DFT results

Pt3Ge2 (No. 63) by DFT (r2SCAN) → theoretical band gap E_g 0.00 eV
LiCu2Sn (No. 194) by DFT (r2SCAN) → r2SCAN square-wire resistivity ρ (w = 8 nm, T = 300 K) 17.1 μΩ-cm
A15 Nb3Pt (Pm-3n) by PBEsol with the coupling to phonons → Sommerfeld constant γ 33.13 mJ/(mol K²)
LiY2RuI2 (No. 164) by r2SCAN+rVV10 → middle plasma frequency divided by the lowest 7.2
NbPtSi (No. 62) by DFT (r2SCAN) → hyperbolic bandwidth 0.00 eV, CIELAB chroma 4, L* 77, colour coordinate a* -2, CIE b* 4, minimum plasma energy over polarizations 2.61 eV
ordered Mg0.5Zn0.5As2 (No. 22) by DD-r2SCANH with spin-orbit coupling → theoretical band gap E_g 1.79 eV
Ag3Pb2Mg2F11 (No. 2) by DFT (r2SCAN) → net magnetization 0.00 μ_B/atom
RbAc2CuSeS3 (No. 63) by DFT (r2SCAN) → formation energy -1.90 eV/atom